- Cl6 Mn1 Sn1 Tl2 (R3̄, no. 148): r²SCAN (remark: not the ground state) mean electron effective mass 0.70 m_e